The reaction MoO2Br2 → MoO2Br2(HO)* (in which the surface's Si-O bond parts, with what it took from the surface in brackets) on OH/NH-covered β-Si₃N₄(0001), with 6.0 OH nm⁻² and 6.0 NH nm⁻² (1.50 nm² cell, gas at 10 Pa) was studied in transition-state theory on r²SCAN+rVV10 (remark: this method missed its lab check on sticking probabilities; the product can fall back, so it assumes a further step that takes 1 s; the slab has a lower form; with estimated vibrations), where its log10 of the net turnover frequency in s⁻¹ at 150 °C, neglecting competing reactions equals -9.5, its log10 of the net turnover frequency in s⁻¹ at 250 °C, neglecting competing reactions equals -8.1, its log10 of the net turnover frequency in s⁻¹ at 350 °C, neglecting competing reactions equals -8.7 and its log10 of the net turnover frequency in s⁻¹ at 450 °C, neglecting competing reactions equals -9.3.
The reaction Ru(acac)2(CO)2 → Ru(acac)2(CO)* + CO (Ru(acac)2(CO)2 = bis(acetylacetonato)dicarbonylruthenium) on methylated amorphous SiO₂ with 2.8 × 10¹⁴ Si-CH₃/cm² and 1.4 × 10¹⁴ OH/cm² (SiOCH model) (1.45 nm² cell, gas at 10 Pa) was studied in transition-state theory on rev-vdW-DF2//r²SCAN+rVV10 (remark: this method missed its lab check on sticking probabilities; one patch of a glass that a learned potential made; the slab may have a lower form; with estimated vibrations), where its log10 of the net turnover frequency in s⁻¹ at 150 °C, neglecting competing reactions equals -14.6, its log10 of the net turnover frequency in s⁻¹ at 250 °C, neglecting competing reactions equals -12.4, its log10 of the net turnover frequency in s⁻¹ at 350 °C, neglecting competing reactions equals -10.9 and its log10 of the net turnover frequency in s⁻¹ at 450 °C, neglecting competing reactions equals -9.8.
Within transition-state theory on optB88-vdW//r²SCAN+rVV10, the reaction O-H* + APTES → O-Si(OEt)2(C3H8N)* + EtOH (APTES = (3-aminopropyl)triethoxysilane) on amorphous HfO₂ with 6.7 OH/nm² (1.19 nm² cell, gas at 10 Pa) (remark: r2SCAN+rVV10 missed its lab check on sticking probabilities; one patch of a glass that a learned potential made; with estimated vibrations) is found to have a log10 of the net turnover frequency in s⁻¹ at 150 °C, neglecting competing reactions of 0.7, a log10 of the net turnover frequency in s⁻¹ at 250 °C, neglecting competing reactions of 2.8, a log10 of the net turnover frequency in s⁻¹ at 350 °C, neglecting competing reactions of 3.4 and a log10 of the net turnover frequency in s⁻¹ at 450 °C, neglecting competing reactions of 2.4.
The reaction Hf(NEtMe)4 → C12H31HfN4* + H* (by C-H scission; Hf(NEtMe)4 = tetrakis(ethylmethylamido)hafnium) at a full inhibitor layer of 3-hexyne (bound by hexyne → C6H9* + ½ H2; 3.2 per nm²), less one molecule per cell, on bare Ru(0001) (1.57 nm² cell, gas at 10 Pa) was studied in transition-state theory on rev-vdW-DF2//r²SCAN+rVV10 (remark: not checked against measurements; a product has no bond to the surface, and might desorb; an unconfirmed saddle; assumes that the H is carried off; with estimated vibrations), where its log10 of the net turnover frequency in s⁻¹ at 150 °C, neglecting competing reactions equals -10.0, its log10 of the net turnover frequency in s⁻¹ at 250 °C, neglecting competing reactions equals -9.4 and its log10 of the net turnover frequency in s⁻¹ at 350 °C, neglecting competing reactions equals -9.0.
The reaction [S]* + Hf(OtBu)4 → OtBu* + [S]Hf(OtBu)3* (Hf(OtBu)4 = tetrakis(tert-butoxo)hafnium) at a full inhibitor layer of butanethiol (bound by BuSH → C4H9* + S* + ½ H2; 2.7 per nm²), less one molecule per cell, on bare W(110) (1.48 nm² cell, gas at 10 Pa) was studied in transition-state theory on optB88-vdW//r²SCAN+rVV10 (remark: not checked against measurements; from a constrained structure, not a true saddle; the product can fall back, so it assumes a further step that takes 1 s; the separated products may be too high; with estimated vibrations), where its log10 of the net turnover frequency in s⁻¹ at 150 °C, neglecting competing reactions equals -11.7, its log10 of the net turnover frequency in s⁻¹ at 250 °C, neglecting competing reactions equals -13.3 and its log10 of the net turnover frequency in s⁻¹ at 350 °C, neglecting competing reactions equals -14.6.
The reaction SiH4 → SiH3* + H* (opening one of the surface's Si-Si bonds) on Si(100)-(2×1), with one Cl on each dimer atom (1.18 nm² cell, gas at 10 Pa) was studied in transition-state theory on rev-vdW-DF2//r²SCAN+rVV10 (remark: this method missed its lab check on sticking probabilities; the product can fall back, so it assumes a further step that takes 1 s; with estimated vibrations), where its log10 of the net turnover frequency in s⁻¹ at 150 °C, neglecting competing reactions equals -23.8, its log10 of the net turnover frequency in s⁻¹ at 250 °C, neglecting competing reactions equals -19.0, its log10 of the net turnover frequency in s⁻¹ at 350 °C, neglecting competing reactions equals -17.2 and its log10 of the net turnover frequency in s⁻¹ at 450 °C, neglecting competing reactions equals -16.5.
Within transition-state theory on rev-vdW-DF2//r²SCAN+rVV10, the reaction O-H* + Mo(PhEt)2 → O-Mo(PhEt)(PhEt·H)* (Mo(PhEt)2 = bis(ethylbenzene)molybdenum) at a full inhibitor layer of (dimethylamino)trimethylsilane (bound by SiMe3(NMe2) + H* → SiC3H9* + C2H7N; 2.7 per nm²) on amorphous Al₂O₃ with 7.2 OH/nm² (1.11 nm² cell, gas at 10 Pa) (remark: not checked against measurements; a spectator ligand has slipped on or left its metal; crowded by its periodic images; one patch of a glass that a learned potential made; the product can fall back, so it assumes a further step that takes 1 s; the slab has a lower form; with estimated vibrations) is found to have a log10 of the net turnover frequency in s⁻¹ at 150 °C, neglecting competing reactions of -47.8, a log10 of the net turnover frequency in s⁻¹ at 250 °C, neglecting competing reactions of -41.8 and a log10 of the net turnover frequency in s⁻¹ at 350 °C, neglecting competing reactions of -37.7.
The reaction [C2H5O]* + Ru(EtCp)2 → EtCp* + [C2H5O]Ru(EtCp) (Ru(EtCp)2 = bis(ethylcyclopentadienyl)ruthenium) at a full inhibitor layer of ethanol (bound by EtOH + OH* → C2H5O* + H2O; 4.1 per nm²) on amorphous TiO₂ with 4.1 OH/nm² (1.46 nm² cell, gas at 10 Pa) was studied in transition-state theory on optB88-vdW//r²SCAN+rVV10 (remark: not checked against measurements; no saddle was found; one patch of a glass that a learned potential made; the products lie above the transition state; with estimated vibrations), where its log10 of the net turnover frequency in s⁻¹ at 150 °C, neglecting competing reactions equals -23.6, its log10 of the net turnover frequency in s⁻¹ at 250 °C, neglecting competing reactions equals -18.4 and its log10 of the net turnover frequency in s⁻¹ at 350 °C, neglecting competing reactions equals -14.9.
Within transition-state theory on r²SCAN+rVV10, the reaction HfCl4 → HfCl3* + Cl* at a full inhibitor layer of acetic acid (bound by AcOH → C2H3O2* + ½ H2; 6.7 per nm²) on clean Cu(111) surface (1.48 nm² cell, gas at 10 Pa) (remark: not checked against measurements; from a constrained structure, not a true saddle; the inhibitors move aside, over an unknown barrier; the top may be a constrained point on the way into the layer; with estimated vibrations) is found to have a log10 of the net turnover frequency in s⁻¹ at 150 °C, neglecting competing reactions of 4.2, a log10 of the net turnover frequency in s⁻¹ at 250 °C, neglecting competing reactions of 4.1 and a log10 of the net turnover frequency in s⁻¹ at 350 °C, neglecting competing reactions of 4.0.
Within transition-state theory on optB88-vdW//r²SCAN+rVV10, the reaction Ru(C6H6)(chd) → Ru(chd)* + C6H6* (Ru(C6H6)(chd) = (benzene)(1,3-cyclohexadiene)ruthenium) at a full inhibitor layer of acetic acid (bound by AcOH → C2H3O2* + ½ H2; 5.6 per nm²) on clean TiN(100) (1.78 nm² cell, gas at 10 Pa) (remark: not checked against measurements; from a constrained structure, not a true saddle; the final products' energy is unknown; with estimated vibrations) is found to have a log10 of the net turnover frequency in s⁻¹ at 150 °C, neglecting competing reactions of -65.9, a log10 of the net turnover frequency in s⁻¹ at 250 °C, neglecting competing reactions of -53.5 and a log10 of the net turnover frequency in s⁻¹ at 350 °C, neglecting competing reactions of -45.1.
Within transition-state theory on r²SCAN+rVV10, the reaction SiMe3(NEt2) → C7H18NSi* + H* (by C-H scission; SiMe3(NEt2) = (diethylamino)trimethylsilane) on clean Mo(110) surface (1.12 nm² cell, gas at 10 Pa) (remark: this method missed its lab check on sticking probabilities; assumes that the H is carried off) is found to have a log10 of the net turnover frequency in s⁻¹ at 150 °C, neglecting competing reactions of 4.3, a log10 of the net turnover frequency in s⁻¹ at 250 °C, neglecting competing reactions of 4.3, a log10 of the net turnover frequency in s⁻¹ at 350 °C, neglecting competing reactions of 4.2 and a log10 of the net turnover frequency in s⁻¹ at 450 °C, neglecting competing reactions of 3.8.
The reaction N-H* + HfCl4 → N-HfCl3* + HCl on amorphous Si2N2O with 1.7 NH2, 3.4 OH and 3.4 NH per nm² (1.18 nm² cell, gas at 10 Pa) was studied in transition-state theory on HSE06-D3(BJ)//r²SCAN+rVV10 (remark: r2SCAN+rVV10 missed its lab check on sticking probabilities; a lower path may exist; includes a surface proton's move; its edge-sharing tetrahedra may be unusually reactive; one patch of a glass that a learned potential made; the slab has a lower form; with estimated vibrations), where its log10 of the net turnover frequency in s⁻¹ at 150 °C, neglecting competing reactions equals -7.0, its log10 of the net turnover frequency in s⁻¹ at 250 °C, neglecting competing reactions equals -3.3, its log10 of the net turnover frequency in s⁻¹ at 350 °C, neglecting competing reactions equals -0.8 and its log10 of the net turnover frequency in s⁻¹ at 450 °C, neglecting competing reactions equals 0.6.